DFT results

cubic SrTiO3 in Pm-3m, interstitial W, with the pure elements as reservoirs by HSE06 (remark: a lower state may be missing; an unsure finite-size correction; a hybrid suits this metal reservoir poorly; not checked against measurements) -> formation energy ΔE_f with the Fermi level at the center of the bandgap 0.84 eV, ground-state defect charge for E_F − E_V = E_g/2 6 e, ΔE_f(q = +6) with the Fermi energy at the VBM -9.15 eV
beta-Ga2O3 in C2/m, interstitial Ni, with the pure elements as reservoirs by rev-vdW-DF2 with HSE06 band edges (remark: a lower state may be missing; not checked against measurements) -> formation energy ΔE_f with the Fermi level at the center of the bandgap 2.23 eV, ground-state defect charge for E_F − E_V = E_g/2 1 e
α-germanium telluride in R3m, Al at the Ge position, μ_i = μ_i(pure element) for every species by rev-vdW-DF2 with HSE06 band edges (remark: not checked against measurements) -> formation energy ΔE_f with the Fermi level at the center of the bandgap -0.06 eV, ground-state defect charge for E_F − E_V = E_g/2 -1 e
YAl3N4 in Cm, La on Y's site, an ordered alloy, with the pure elements as reservoirs by rev-vdW-DF2 with HSE06 band edges (remark: not checked against measurements) -> formation energy ΔE_f with the Fermi level at the center of the bandgap 1.80 eV, ground-state defect charge for E_F − E_V = E_g/2 0.00 e
cubic scandia in Ia-3, Ti at the Sc position, substitutional 8a site bonded to 6 O, mean bond length at the site 2.12 Å, atoms exchanged with the pure elemental phases by HSE06 (remark: a hybrid suits this metal reservoir poorly; not checked against measurements) -> formation energy ΔE_f with the Fermi level at the center of the bandgap 0.74 eV, ground-state defect charge for E_F − E_V = E_g/2 1 e, ΔE_f(q = +1) with the Fermi energy at the VBM -2.12 eV, ΔE_f(q = 0) with the Fermi energy at the VBM 1.60 eV, ΔE_f(q = -1) with the Fermi energy at the VBM 6.98 eV
rutile TiO2 in P42/mnm, Sn on Ti's site, with the pure elements as reservoirs by HSE06 (remark: a hybrid suits this metal reservoir poorly; not checked against measurements) -> formation energy ΔE_f with the Fermi level at the center of the bandgap 4.74 eV, ground-state defect charge for E_F − E_V = E_g/2 0.00 e, ΔE_f(q = +2) with the Fermi energy at the VBM 4.52 eV, ΔE_f(q = 0) with the Fermi energy at the VBM 4.74 eV
wurtzite aluminum nitride in P6₃mc, Ru at the Al position, μ_i = μ_i(pure element) for every species by HSE06 (remark: a hybrid suits this metal reservoir poorly; not checked against measurements) -> formation energy ΔE_f with the Fermi level at the center of the bandgap 6.34 eV, ground-state defect charge for E_F − E_V = E_g/2 0.00 e, ΔE_f(q = +2) with the Fermi energy at the VBM 2.73 eV, ΔE_f(q = +1) with the Fermi energy at the VBM 3.56 eV, ΔE_f(q = 0) with the Fermi energy at the VBM 6.34 eV, ΔE_f(q = -1) with the Fermi energy at the VBM 9.78 eV
cubic cadmium sulphide in F-43m, Fe at the Cd position, μ_i = μ_i(pure element) for every species by HSE06 (remark: a hybrid suits this metal reservoir poorly; not checked against measurements) -> formation energy ΔE_f with the Fermi level at the center of the bandgap -0.08 eV, ground-state defect charge for E_F − E_V = E_g/2 0.00 e, ΔE_f(q = +1) with the Fermi energy at the VBM -0.82 eV, ΔE_f(q = 0) with the Fermi energy at the VBM -0.08 eV
Dy₂O₃ (dysprosia) in Ia-3, Cl interstitial, μ_i = μ_i(pure element) for every species by r2SCAN with HSE06 band edges (remark: a lower state may be missing; the guest may have taken a host atom's site; the guest's 4f shell is frozen; not checked against measurements) -> formation energy ΔE_f with the Fermi level at the center of the bandgap 1.72 eV, ground-state defect charge for E_F − E_V = E_g/2 -1 e
zincblende indium phosphide, Ru at the In position, μ_i = μ_i(pure element) for every species by rev-vdW-DF2 with HSE06 band edges (remark: not checked against measurements) -> formation energy ΔE_f with the Fermi level at the center of the bandgap 1.44 eV, ground-state defect charge for E_F − E_V = E_g/2 1 e
HfZrO4 in P-1, Sb on Zr's site, an ordered alloy, with the pure elements as reservoirs by r2SCAN with HSE06 band edges (remark: not checked against measurements) -> formation energy ΔE_f with the Fermi level at the center of the bandgap 7.38 eV, ground-state defect charge for E_F − E_V = E_g/2 1 e
wurtzite gallium nitride in P6₃mc, Mg at the Ga position, μ_i = μ_i(pure element) for every species by rev-vdW-DF2 with HSE06 band edges (remark: not checked against measurements) -> formation energy ΔE_f with the Fermi level at the center of the bandgap 0.24 eV, ground-state defect charge for E_F − E_V = E_g/2 -1 e
tetragonal BTO, Nb at the Ti position, μ_i = μ_i(pure element) for every species by HSE06 (remark: the perfect host is probably unstable at 0 K; a hybrid suits this metal reservoir poorly; not checked against measurements) -> formation energy ΔE_f with the Fermi level at the center of the bandgap -0.13 eV, ground-state defect charge for E_F − E_V = E_g/2 1 e, ΔE_f(q = +1) with the Fermi energy at the VBM -1.81 eV
B-tantala, Pd interstitial, μ_i = μ_i(pure element) for every species by r2SCAN with HSE06 band edges (remark: a lower state may be missing; not checked against measurements) -> formation energy ΔE_f with the Fermi level at the center of the bandgap 1.98 eV, ground-state defect charge for E_F − E_V = E_g/2 2 e
4H-silicon carbide, Bi at the C position, Wyckoff site 2b, CN = 4 (Si), d_avg = 1.88 Å, elemental reservoirs by r2SCAN with HSE06 band edges (remark: not converged with the cell's size; not checked against measurements) -> formation energy ΔE_f with the Fermi level at the center of the bandgap 8.90 eV, ground-state defect charge for E_F − E_V = E_g/2 1 e
2H-MoS2 in P63/mmc, Ir on Mo's site, with the pure elements as reservoirs by rev-vdW-DF2 with HSE06 band edges (remark: not checked against measurements) -> formation energy ΔE_f with the Fermi level at the center of the bandgap 4.30 eV, ground-state defect charge for E_F − E_V = E_g/2 0.00 e